PET-MAD run on ErPdGa2(010) surface (Cmcm, #63) finished: E_ads(CH4, molecular) (MLIP energies and geometries) = -0.31 eV
r2SCAN+rVV10 run on CaF2 (Fm-3m, #225) finished: magnetic moment per atom = 0.0 Bohr magnetons per atom
r2SCAN meta-GGA run on Lu2O2(SO4) (I-42m, #121) finished: formation enthalpy = -2.8 eV atom⁻¹
r2SCAN meta-GGA run on Pt2GaSn2 (P-3m1, #164) finished: formation enthalpy = -0.4 eV atom⁻¹
r2SCAN+rVV10 run on Cd5O2(OH)6(10-11) surface (R-3m, #166) (remark: may be polar) finished: γ_surf = 1.0 J m⁻²
r2SCAN meta-GGA run on Zr2Ru3Ir (P63/mmc) finished: formation enthalpy = -0.5 eV atom⁻¹
r2SCAN meta-GGA run on PrAlGe (I41md, #109) finished: formation enthalpy = -0.8 eV atom⁻¹
VASP and PySCF (embedded CASSCF) run on K2LiScF6:Cr³⁺ under a pressure of 1 GPa finished: E_abs(⁴A_2 → ⁴T_2) = 1.822 eV, E_Stokes(⁴T_2) = 0.329 eV, energy of the emitted photon = 1.492 eV
VASP (PBEsol) run on crystal of ZnO with lithium doping of 10^20 per cm³, thermally annealed at 430 °C following 1300 °C growth at anion share 1 under hydrogen at 10^−0.3 bar (remark: hydrogen from H2 or its compound with the anion, whichever gives it the lower chemical potential) finished: Fermi energy εF at a temperature of 300 K = 0.0654 eV, acceptor depth = 0.234 eV, base-10 logarithm of the equilibrium solubility in cm⁻³ = 21.48, supersaturation Δμ = -0.877 eV
learned potential, on a structure that it relaxed and DFT didn't run on Er2NiSn6 (Amm2), (113) surface finished: H adsorption energy from a machine-learned potential (structure relaxed with the same potential) = -0.37 eV, energy of adsorption of CH3 from a machine-learning force field (MLFF) at the MLFF-relaxed geometry = 0.31 eV, adsorption energy difference E_ads(H) − E_ads(CH3) from MLIP relaxations = -0.68 eV
r2SCAN meta-GGA run on Ti(SO3)(SO4) (P3) finished: ion-clamped dielectric constant (r²SCAN) = 3.65
r2SCAN+U run on Na3FeO4 (C2/m, #12) finished: formation enthalpy = -1.5 eV atom⁻¹